Calculated properties

With r2SCAN+rVV10, we obtain for SrGaSn (P6_3/mmc) a ρ of 5.47 g/cm3, a signed distance to the hull of all other phases (positive above) of -23 meV/atom, an atomisation energy per atom of 3.47 eV per atom and a density of states at the Fermi level of 0.16 per eV per atom.
With r2SCAN+rVV10, we obtain for Se6Br2Cl2 (P-1) a ρ of 4.20 g/cm3, a signed distance to the hull of all other phases (positive above) of 21 meV/atom and an atomisation energy per atom of 2.33 eV per atom.